## the reaction NH3* + Cl* → NH2* + HCl* on Mo(110) precovered with 5.3 Cl per nm², 1.12 nm² cell
rev-vdW-DF2 results
remark: this method missed its lab check on clean surfaces' barriers; an adsorbed state may be short-lived
reverse barrier height, E$_b$,rev, from products at infinite separation on the surface: 0.24 eV